First-principles data

When the (11-20) surface plane of ScCuS2 [P3m1] (5.6 Å thick layer) is calculated with PBE, the electron affinity (EA) is 4.00 eV.
When the (10-10) surface plane of hcp yttrium [P6_3/mmc] (6.2 Å thick layer) is calculated with PBE, the D(E) averaged from about 0.2 eV below to about 0.2 eV above EF is 1.499 states/eV per atom.
When the (110) surface plane of B2 NiMn (6.1 Å thick layer) is calculated with revPBE, the net spin moment is 2.18 Bohr magnetons per atom.
When a neutral Sb-on-S antisite (6-fold site) in a sheet of Sb4S3Te3 (20-atom cell, from the pure elements) is calculated with PBE, the E_f is 1.31 eV.